{"formula": "LiFeZrSnO6", "sg": "R3", "xc": "mBJ", "remark": "not the ground state", "mean electron mass [electron masses]": 2.17}
{"formula": "Cd3HgSe4", "sg": "P-43m", "xc": "Stillinger-Weber (force field)", "energy of mixing from CdSe and HgSe in the F-43m structure [meV/atom]": 0.082}
{"formula": "CuNi2Si", "sg": "I4/mcm", "case": "on the lattice of PtNi2Si", "xc": "PBEsol", "resistivity at 300 K [μΩ cm]": 17.7}
{"formula": "RbSrBi", "sg": "P4/nmm", "xc": "HSE06", "energy of formation [eV per atom]": -0.79}
{"formula": "GaAlPBi", "sg": "P-4m2", "xc": "mBEEF", "remark": "doubtful: the gap is so narrow that the bands may be crossed or inverted", "computed band gap [eV]": 0.08}
{"formula": "Mg2Mn2SiGe", "sg": "Imma", "xc": "PBEsol", "remark": "not the ground state", "net moment [μB per atom]": 0.59}
{"formula": "La3HfSc2Ga6", "sg": "Cmmm", "xc": "vdW-DF2", "energy of formation [eV per atom]": -0.43}
{"formula": "Sn2STeSe2", "sg": "Cm", "xc": "HSE06+D3(BJ)", "computed smallest direct gap [eV]": 2.067, "hole mass (harmonic mean over directions) [m_e]": 0.505}
{"formula": "AlGa2NAs2", "sg": "Imm2", "case": "+1.5% uniaxial strain along [100]", "xc": "r²SCAN", "volume [Å³ per atom]": 18.2}
{"formula": "Al2S3", "sg": "C2/m", "case": "-3% isotropic strain within the (001) plane", "experimental value": "unstrained Al2S3 (wurtzite): band gap = 4.1 eV (298 K)", "xc": "HSE06+D3(BJ)", "computed band gap [eV]": 3.20}
{"formula": "KGeO6I", "sg": "P312", "xc": "PBEsol", "remark": "doubtful", "hole mass (harmonic mean over directions) [m_e]": 5.156}
{"formula": "Y3Lu3Al2O2", "sg": "Fmmm", "xc": "HSE06", "energy of formation [eV per atom]": -1.37}